- Ti2CoAs2 (space group Pn-3m, No. 224): PBE density 6.09 g/cm³, energy above competing phases 302 meV/atom, cohesive energy 4.88 eV/atom, states at Fermi level 0.36 per eV per atom
- EuRh2Si2 (space group I4/mmm, No. 139): PBE density 7.98 g/cm³, energy above competing phases -96 meV/atom, cohesive energy 5.51 eV/atom, states at Fermi level 0.62 per eV per atom
- Ba2MnOF5 (space group Cmmm): r²SCAN+U density 5.54 g/cm³, energy above competing phases 158 meV/atom
- YIrB (space group I41md, No. 109): r2SCAN density 9.89 g/cm³, energy above competing phases 72 meV/atom, cohesive energy 6.55 eV/atom, states at Fermi level 0.58 per eV per atom
- SrMn2H6 (space group Imma): r2SCAN density 3.68 g/cm³, energy above competing phases 17 meV/atom, cohesive energy 2.78 eV/atom, states at Fermi level 0.14 per eV per atom
- MgZrN2 (space group P3m1, No. 156): r2SCAN density 4.69 g/cm³, cohesive energy 5.76 eV/atom
- CaMn3Al4O12 (space group Im-3): r²SCAN+U density 4.55 g/cm³, energy above competing phases 56 meV/atom, states at Fermi level 0.26 per eV per atom
- Na2OsTaO6 (space group C2/m, No. 12): r2SCAN density 7.44 g/cm³, cohesive energy 5.69 eV/atom, states at Fermi level 0.06 per eV per atom
- BeB2S4 (space group I-42m): r2SCAN density 2.70 g/cm³, energy above competing phases 90 meV/atom, cohesive energy 4.61 eV/atom
- Sr2MnO2(BO3) (space group Ima2, No. 46): r²SCAN+U density 4.92 g/cm³, energy above competing phases 37 meV/atom
- B1 CaSe: vdW-DF-cx density 3.88 g/cm³; vs lab value: density = 3.8 g/cm³ (cubic, 298 K)
- BiSn2Se2I3 (space group P21/c): r²SCAN+rVV10 density 6.03 g/cm³, energy above competing phases 19 meV/atom, cohesive energy 2.89 eV/atom
- RbKCoO3 (space group P21/m, No. 11): r²SCAN+U density 3.40 g/cm³, energy above competing phases 0 meV/atom
- CoMn2Fe3O8 (space group R-3m, No. 166): r2SCAN density 5.24 g/cm³, energy above competing phases 29 meV/atom, cohesive energy 5.14 eV/atom
- MnAlF5 (space group C2/c, No. 15): r²SCAN+U density 3.50 g/cm³, energy above competing phases 12 meV/atom; vs lab value: MnAlF5 (Ama2): density = 3.52 g/cm³ (pycnometry)
- Hf4B2O11 (space group P1, No. 1): PBE density 6.77 g/cm³, energy above competing phases 27 meV/atom, cohesive energy 7.38 eV/atom